| Compound | Case | Theory | Remark | Quadrupole coupling C_Q of ¹¹⁵In [MHz] |
|---|---|---|---|---|
| a-InGaO (In:Ga = 2:1) | In atom (bonded to 6 O; to 5 O without the defect; 2.61 Å from the defect) at interstitial H (charge -1; as a hydroxyl; nearest metals In at 2.4 Å, In at 2.5 Å, In at 2.5 Å, In at 2.6 Å and Ga at 3.0 Å) | LAK on r2SCAN geometries | such values missed their lab check, which had only other elements; a learned potential made the glass; metals trap two of the electrons, and in HSE06 such forms are almost never as stable as charge +1; includes a lasting rearrangement of the glass | -215 |